DFT results

Si(100)-(2×1), with one H on each dimer atom, band of the symmetric N-C stretch of CH3 bonded to N (mixed with the rock of CH3 bonded to N; 2 modes per cell) at the reacting site after the step Si-H* + HfCp(NMe2)3 → Si-Hf(C5H5)(NMe2)2* + HNMe2, 1.2 nm² cell / PBEsol (remark: not checked against measurements; the product may have lower forms) / IR band intensity per simulation cell (electric field along the surface normal): 4.4 km/mol
gallium-doped Al0.67Sc0.33N, hexagonal BN-like polymorph with planarity enforced, 25% cation-site doping, stress-free, one quasi-random Al20Sc16Ga12N48 cell / r2SCAN / cell length a: 3.442 angstrom / c-axis length: 4.389 angstrom
halite-type ZnO with magnesium replacing 33.3% of the host cations, stress-free, one quasi-random Zn32Mg16O48 cell / r2SCAN+rVV10 (remark: this method missed its lab check) / energy relative to the wurtzite phase: 15.5 meV per formula unit
bare (-111) surface of monoclinic HfO2, O atom (in C2H3O2; bonded to C, and to Hf of the surface; one of 2 alike) of reacted acetic acid (split into C2H3O2 (on Hf) and H (on O)), coverage 0.76 per nm² / PBEsol ΔSCF on r2SCAN+rVV10 geometries (remark: its lab check passed, but had no case like this; other products may be lower) / oxygen 1s ionisation energy referred to the adsorbate-free surface's vacuum level after calibration against a single measured line: 537.33 eV / O 1s binding energy shift relative to the substrate peak: 1.68 eV